DFT results

Within HSE06 hybrid DFT, a (010)-oriented monoclinic intermetallic Hf2Co4Ga3 surface (space group C2/m) (film thickness 4.3 Å) is found to have an electronic density of states near the Fermi level (within about 0.2 eV) of 0.213 states/eV per atom, a spin polarisation near the Fermi level of 75.81 % and a highest spin magnetic moment among all atomic sites of 1.596 μ_B. a (100)-oriented tetragonal intermetallic CoPtCu surface (space group I4mm) (film thickness 5.3 Å) was studied in HSE06 hybrid DFT, where its electronic density of states near the Fermi level (within about 0.2 eV) equals 0.288 states/eV per atom, its spin polarisation near the Fermi level equals -9.62 % and its highest spin magnetic moment among all atomic sites equals 2.354 μ_B. Within r2SCAN meta-GGA, a (110)-oriented cubic intermetallic MgYAuAg surface (space group F-43m) (film thickness 7.3 Å) is found to have an electronic density of states near the Fermi level (within about 0.2 eV) of 0.596 states/eV per atom. full-Heusler Co2MnGa was studied in GGA-PBEsol, where its electronic density of states near the Fermi level (within about 0.2 eV) equals 0.567 states/eV per atom, its mean Fermi speed equals 1.995 10⁵ m/s, its spin polarisation near the Fermi level equals 74.31 % and its highest spin magnetic moment among all atomic sites equals 2.573 μ_B. In experiments on it, the ordered moment is 3 μB (L21, for Mn). Within r2SCAN meta-GGA, tetragonal titanium molybdenum nitride (TiMoN) (space group P4/nmm) is found to have an electronic density of states near the Fermi level (within about 0.2 eV) of 0.563 states/eV per atom. The (100) surface of CaRhIrSn2 (space group P4/nmm) (8.8 Å film) was studied in HSE06 hybrid DFT, where its electronic density of states near the Fermi level (within about 0.2 eV) equals 0.284 states/eV per atom. The (100) surface of tetragonal barium copper nitride (Ba2CuN2) (space group I4/mmm) (film thickness 6.0 Å) was studied in TASK, where its electronic density of states near the Fermi level (within about 0.2 eV) equals 0.506 states/eV per atom. Within GGA-PBEsol, a (110) thin film of intermetallic VIrCuGa (≈10-Å-thick layer) is found to have an electronic density of states near the Fermi level (within about 0.2 eV) of 0.608 states/eV per atom, a spin polarisation near the Fermi level of -2.48 % and a highest spin magnetic moment among all atomic sites of 1.238 μ_B. The (101) surface of LaIrSbO (space group P4/nmm) (7.6 Å film) was studied in r²SCAN+D3(BJ)-ATM, where its electronic density of states near the Fermi level (within about 0.2 eV) equals 0.203 states/eV per atom. rhombohedral Hf3ZrCN2 (space group R3m) was studied in TASK, where its electronic density of states near the Fermi level (within about 0.2 eV) equals 0.478 states/eV per atom. Within r2SCAN meta-GGA, hexagonal V2CGe (space group P6_3/mmc) is found to have an electronic density of states near the Fermi level (within about 0.2 eV) of 0.607 states/eV per atom. Within HSE03, a (110)-oriented cubic intermetallic ScZrRuFe surface (space group F-43m) (film thickness 8.9 Å) is found to have an electronic density of states near the Fermi level (within about 0.2 eV) of 0.531 states/eV per atom, a spin polarisation near the Fermi level of -17.47 % and a highest spin magnetic moment among all atomic sites of 2.757 μ_B. a (100)-oriented tetragonal intermetallic NbPd7 surface (space group I4/mmm) (film thickness 7.8 Å) was studied in vdW-DF3-opt1, where its electronic density of states near the Fermi level (within about 0.2 eV) equals 0.655 states/eV per atom. Within WC, a (110)-oriented orthorhombic intermetallic V2RhPt3 surface (space group Pmm2) (film thickness 4.4 Å) is found to have an electronic density of states near the Fermi level (within about 0.2 eV) of 0.938 states/eV per atom. Within GGA-PBEsol, the (010) surface of orthorhombic scandium cobalt phosphide (ScCoP) (space group Pnma) (film thickness 5.6 Å) is found to have an electronic density of states near the Fermi level (within about 0.2 eV) of 0.705 states/eV per atom. a (0001)-oriented rhombohedral intermetallic FeCu2Al4 surface (space group R-3m) (film thickness 13.2 Å) was studied in GGA-PBEsol, where its electronic density of states near the Fermi level (within about 0.2 eV) equals 0.418 states/eV per atom, its spin polarisation near the Fermi level equals 30.69 % and its highest spin magnetic moment among all atomic sites equals 0.679 μ_B. Within GGA-PBEsol, the (110) surface of Ca2ZnGa6 (space group C2/m) (20.1 Å film) is found to have an electronic density of states near the Fermi level (within about 0.2 eV) of 0.361 states/eV per atom. a (001)-oriented tetragonal intermetallic CrPd4 surface (space group I4/m) (film thickness 5.8 Å) was studied in r2SCAN meta-GGA (remark: not the ground state), where its electronic density of states near the Fermi level (within about 0.2 eV) equals 1.160 states/eV per atom, its spin polarisation near the Fermi level equals 64.58 % and its highest spin magnetic moment among all atomic sites equals 3.725 μ_B. Within r2SCAN meta-GGA, cubic intermetallic SrCaPtAu (space group F-43m) is found to have an electronic density of states near the Fermi level (within about 0.2 eV) of 0.467 states/eV per atom and a mean Fermi speed of 6.948 10⁵ m/s. Within r²SCAN+D3(BJ), a (110)-oriented tetragonal intermetallic Zr2ZnIn surface (space group P4/mmm) (film thickness 6.4 Å) (remark: doubtful) is found to have an electronic density of states near the Fermi level (within about 0.2 eV) of 0.944 states/eV per atom. Within r²SCAN+SOC, monoclinic barium gold germanide (Ba3Au2Ge4) (space group C2/m) is found to have an electronic density of states near the Fermi level (within about 0.2 eV) of 0.532 states/eV per atom. a (11-20)-oriented hexagonal intermetallic Sc3Zr surface (space group P-6m2) (film thickness 9.8 Å) was studied in HISS, where its electronic density of states near the Fermi level (within about 0.2 eV) equals 0.987 states/eV per atom. a (10-10)-oriented hexagonal intermetallic Y6Ga2Al surface (space group P-62m) (film thickness 20.2 Å) was studied in DFT-LDA, where its electronic density of states near the Fermi level (within about 0.2 eV) equals 1.467 states/eV per atom. Within GGA-PBEsol, a (100)-oriented tetragonal intermetallic Ag5Al4 surface (space group I4/mmm) (film thickness 8.7 Å) is found to have an electronic density of states near the Fermi level (within about 0.2 eV) of 0.338 states/eV per atom.